First-principles data

At the r²SCAN with hybrid band edges level, the GaN–a-Nd2O3 interface (remark: a learned potential made the glass; 4f levels left out) shows a ΔEv (barrier for holes) of 0.129 eV.

At the r²SCAN with HSE06 band edges level, crystalline MgMo on a-ZrO2 (remark: a learned potential made the glass; doubtful) shows a φBp of 4.238 eV.